Computed values

Within a mean-field microkinetic model on r2SCAN+rVV10//rev-vdW-DF2 (worse than guessing on published processes), a three-step thermal ALD process for Mo2N with a MoBr4 dose, a H2 dose and a NH3 dose, in that order, on Mo/N-terminated β-Mo2N(001) (doses: 10 Pa for 2 s then 100 Pa for 10 s then 100 Pa for 10 s, with 5 s purges) (remark: this model missed its lab check; the model lacks some of a nitride's states, so a lack of growth may be false; growth from the precursor alone may be false; saturation is unsure, as dense layers rebuild the surface; no growth of Mo2N; that may be false, as this functional puts deposition too far uphill) is found to have a net Mo GPC at 200 °C of 0.00 atoms/nm², a net N GPC at 200 °C of 0.00 atoms/nm², a net Mo GPC at 300 °C of 0.024 atoms/nm² and a net N GPC at 300 °C of 0.024 atoms/nm².
thermal ALD of Mo on Mo(321) from Mo(PhEt)2, then O3 (doses: 10 Pa for 2 s then 100 Pa for 10 s, with 5 s purges, PhEt: ethylbenzene) was studied in a mean-field microkinetic model on RPBE//rev-vdW-DF2 (worse than guessing on published processes) (remark: this model missed its lab check; the growth of metal is probably false, as such processes give oxides; every site acts as a step edge in the model; the precursor already loosens a ligand as it lands; the model has no sink for the precursor's carbon, so any that stays limits growth; saturation is unsure, as dense layers rebuild the surface; self-limited growth, with solid Mo4O11 favoured; the precursor alone deposits more if its residues can form a compound; growth that counts as self-limited may still rise with the dose), where its net Mo GPC at 400 °C equals 23 atoms/nm².